Computed values

Crystal  Symmetry  Case  Functional  Result
MoCo2  Immm  +2% biaxial strain in the (001) plane  r2SCAN  longest center-to-vertex distance in the Co coordination polyhedron 2.648 Å; out-of-plane strain normal to (001) -1.233 %
Co<sub>3</sub>NiRh<sub>2</sub>Ti<sub>2</sub>  Fmmm  -  r2SCAN  longest center-to-vertex distance in the Co coordination polyhedron 2.595 Å